First-principles data

We ran r²SCAN+rVV10 on the reaction Ru(tmm)(CO)3 → Ru(tmm)(CO)2* + CO (Ru(tmm)(CO)3 = tricarbonyl(trimethylenemethane)ruthenium) at a full inhibitor layer of CF3COOH (bound by CF3COOH + OH* → C2O2F3* + H2O; 3.4 per nm²), less one molecule per cell, on non-crystalline SiO2 with 4.1 surface OH groups per square nanometer (1.45 nm² periodic slab model) (remark: an unconfirmed saddle; one patch of a glass that a learned potential made; the slab has a lower form) and found that its Bader charge of the reacting O atom at the transition state is -1.47 e, its Bader charge of the reacting Ru atom at the transition state is 0.85 e and its Bader charge of the reacting C atom at the transition state is 1.14 e.